First-principles data

Calculations on the gas-phase ion-pair formation e⁻ + SiH2=NH → SiH2⁺ + NH⁻ + e⁻ (parent molecule: silanimine) with r²SCAN-D4//ωB97X-D3(BJ) (remark: not checked against measurements) yield a minimum energy thermochemically required for the reaction at 0 K of 13.28 eV.